Task: estimate the transition-state theory on r²SCAN+rVV10 result for the reaction Zn-O-H* + Ti(OMe)4 → Zn-O-Ti(OMe)3* + MeOH (next cycle's ligand exchange; following O-H* + ZnMe2 → O-ZnMe* + CH4 and then O-ZnMe* + H2O → O-Zn(OH)* + CH4; the grafted Zn is bonded to one O and one OH of the surface) on SiO2(101) (α-cristobalite, 4.9 single silanols/nm²) (1.63 nm² cell) (remark: this method missed its lab check on barriers; the products lie above the transition state).
Answer: log10 of the first-order rate constant in s⁻¹ for barrier crossing from the adsorbed state at 100 °C 3.0, log10 of the first-order rate constant in s⁻¹ for barrier crossing from the adsorbed state at 200 °C 5.0, log10 of the first-order rate constant in s⁻¹ for barrier crossing from the adsorbed state at 300 °C 6.4 and log10 of the first-order rate constant in s⁻¹ for barrier crossing from the adsorbed state at 400 °C 7.3

Task: estimate the r²SCAN+rVV10 result for Pd_5/m-HfO2(-111) with 2.3 terminal OH/nm² and 2.3 bridging OH/nm² (lowest flat-lying form).
Answer: minimum Pd–Pd distance within the cluster 2.54 Å, d_min to surface O 2.10 Å, qB(cluster) 0.03 e, μ_spin(cluster), Hirshfeld 0.1 μ_B and adhesion energy of the cluster to the support, without cluster relaxation energy (positive = attractive) 5.20 eV

Q: What does DD-PBE0 on HSE06 geometries give for Li on Al's site next to O on N's site in wurtzite AlN [P63mc] (charge +1, spin 1, about Cs symmetry, nucleus: Al with 4 N at 1.87 to 1.89 Å, 1.89 Å from the atom with the most spin, mean of 2 alike, the higher in isotropic coupling's size of 2 such)?
A: The ²⁷Al CQ is 3.77 MHz and the atomic spin population (Voronoi partitioning) is -0.003 electrons.